DFT (LDA) gives an In atom occupying a Pb lattice site in CdPbRb₂ (Cmcm, No. 63) (1 in 8) (remark: doubtful: the result may have an error that comes from the set-up or the analysis) a maximum spin magnetic moment on a single atom of 0.000 Bohr magnetons.

PET-OMat-S (machine-learned potential) gives a Sr atom occupying an Y lattice site (15-fold site) in Sn₃Y₅ (P6₃/mcm, No. 193) (1 in 20) an energy of substitution of 0.68 eV.